{"formula": "tetragonal ThGeTe", "sg": "I4/mmm, No. 139", "xc": "r2SCAN+rVV10", "B [GPa]": 82, "shear modulus G [GPa]": 49, "Young's modulus [GPa]": 123}
{"formula": "tetragonal CsCaP", "sg": "P4/nmm, No. 129", "xc": "r2SCAN+rVV10", "B [GPa]": 26, "shear modulus G [GPa]": 13, "Young's modulus [GPa]": 34}
{"formula": "trigonal LuCu₂InO₄", "sg": "P3̄m1, No. 164", "xc": "r2SCAN", "B [GPa]": 137, "shear modulus G [GPa]": 39, "Young's modulus [GPa]": 107}
{"formula": "hexagonal AuBe₅₅", "sg": "P6̄, No. 174", "xc": "r2SCAN", "B [GPa]": 127, "shear modulus G [GPa]": 147, "Young's modulus [GPa]": 318}
{"formula": "cubic NiSe₂", "sg": "Fd3̄m, No. 227", "xc": "r2SCAN+rVV10", "B [GPa]": 51, "shear modulus G [GPa]": 21, "Young's modulus [GPa]": 54}